Relaxed structures from a DFT study of one impact of a neutral 25 eV Kr atom on bare α-quartz SiO2(0001), closed by siloxane bridges; incident along the normal, aimed at a point 0.1 Å from the highest Si atom, on a line that passes 1.57 Å from O at the top and 1.51 Å from O 0.1 Å below the top

They can include metastable forms, forms that only their symmetry keeps from distorting, and reference structures, such as a clean host or a free molecule. Many lattices were held, and may come from another functional. Learned potentials proposed many of the starting structures, and made any amorphous part.

A slab after an impact (14 H, 77 O and 35 Si atoms), relaxed in r2SCAN with the first 49 atoms held:
126
Lattice="6.4392 11.153 0 -12.8784 0 0 0 0 21.9" pbc="T T F"
O -7.98 0.035 2
H 0.004 0.703 2.009
O 0.299 1.628 2
H -4.596 2.296 2.009
O -4.301 3.221 2
H -9.195 3.89 2.009
O -8.9 4.815 2
H -0.916 5.483 2.009
O -0.621 6.408 2
H -5.515 7.076 2.009
O -5.221 8.001 2
H 2.764 8.669 2.009
O 3.058 9.595 2
H -1.836 10.263 2.009
H -6.244 0.006 2.192
H -10.844 1.599 2.192
H -2.565 3.192 2.192
H -7.164 4.786 2.192
H 1.115 6.379 2.192
H -3.485 7.972 2.192
H 4.794 9.565 2.192
O -5.337 0.274 2.441
O -9.937 1.867 2.441
O -1.658 3.46 2.441
O -6.257 5.053 2.441
O 2.022 6.647 2.441
O -2.578 8.24 2.441
O -7.177 9.833 2.441
Si -8.772 0.968 3.098
Si -0.493 2.562 3.098
Si -5.092 4.155 3.098
Si 3.186 5.748 3.098
Si -1.413 7.341 3.098
Si -6.012 8.935 3.098
Si 2.267 10.528 3.098
O -3.202 0.513 3.697
O -7.801 2.107 3.697
O 0.478 3.7 3.697
O -4.122 5.293 3.697
O -8.721 6.887 3.697
O -0.442 8.48 3.697
O -5.042 10.073 3.697
O -0.869 1.538 4.291
O -5.468 3.131 4.291
O -10.068 4.724 4.291
O -1.789 6.317 4.291
O -6.388 7.911 4.291
O 1.891 9.504 4.291
O -2.709 11.097 4.291
Si -2.136 0.737 4.898
Si -6.735 2.329 4.898
Si 1.542 3.924 4.898
Si -3.056 5.517 4.898
Si -7.655 7.109 4.898
Si 0.624 8.702 4.898
Si -3.975 10.295 4.898
O -6.319 0.894 5.499
O -10.924 2.487 5.5
O -2.641 4.081 5.5
O -7.242 5.674 5.501
O 1.041 7.267 5.5
O -3.556 8.86 5.499
O 4.715 10.453 5.5
O -2.743 1.587 6.127
O -7.339 3.18 6.127
O 0.933 4.774 6.126
O -3.661 6.367 6.129
O -8.261 7.96 6.127
O 0.021 9.553 6.128
O -4.581 11.146 6.128
Si -11.01 1.477 6.755
Si -2.73 3.072 6.755
Si -7.328 4.665 6.756
Si 0.951 6.259 6.755
Si -3.647 7.853 6.755
Si 4.629 9.444 6.756
Si 0.029 11.038 6.755
O -5.159 0.199 7.74
O 0.559 1.582 7.712
O -9.758 1.789 7.74
O -4.038 3.182 7.713
O -1.478 3.381 7.74
O -8.634 4.768 7.715
O -6.077 4.98 7.741
O -0.354 6.373 7.715
O 2.206 6.566 7.74
O -4.953 7.966 7.714
O -2.395 8.162 7.741
O 3.322 9.553 7.715
O -6.997 9.753 7.741
O -1.28 11.142 7.712
Si 0.422 1.51 9.338
Si -4.176 3.108 9.34
Si -8.774 4.696 9.341
Si -0.495 6.292 9.34
Si -5.094 7.887 9.34
Si 3.183 9.478 9.341
Si -1.418 11.07 9.338
Si -5.13 0.389 9.357
Si -9.731 1.978 9.358
Si -1.451 3.574 9.357
Si -6.05 5.169 9.359
Si 2.231 6.757 9.358
Si -2.369 8.352 9.359
Si -6.971 9.945 9.359
O -0.615 0.353 9.746
O -5.211 1.949 9.749
O -9.812 3.538 9.748
O -1.531 5.134 9.742
O -6.129 6.728 9.747
O 2.149 8.317 9.746
O -2.453 9.912 9.747
O -8.381 1.325 9.928
O -0.101 2.917 9.928
O -4.698 4.516 9.93
O -9.298 6.104 9.93
O -1.019 7.698 9.932
O -5.62 9.294 9.931
O 2.657 10.884 9.93
O -11.009 1.213 9.985
O -2.73 2.814 9.987
O -7.325 4.403 9.988
O 0.953 5.994 9.987
O -3.647 7.591 9.987
O 4.63 9.183 9.988
O 0.03 10.777 9.984
